Simulation summary

When ZrCl4 (zirconium chloride) in P2/c (ε_[100] = +1.2%, uniaxial) is calculated with DFT (LDA), the energy relative to the unstrained structure is 0.210 meV/atom and the σ (uniaxial, tension positive) is 0.218 GPa.
We ran DFT-PBE on CsRbZrF6 (cesium rubidium zirconium fluoride) in P-3m1 (ordered P-3m1 structure with 100% unlike-atom pairs) and found that its effective mass of electrons is 3.35 mₑ.
We ran rSCAN on In2GeSiO7 in Cm (+4.5% shear, axes [100] and [010]) and found that its calculated direct band gap is 3.137 eV.
When the Co-Ir compound CoIr in P-3m1 is calculated with DFT-PBEsol, the mass per unit volume is 16.68 g/cm3, the nearest-neighbor distance averaged over all atoms is 2.489 Å, the length of lattice vector a is 2.647 Å, the length of lattice vector c is 8.242 Å and the ⟨dNN⟩ (Co site, 12-fold coordination) is 2.568 Å.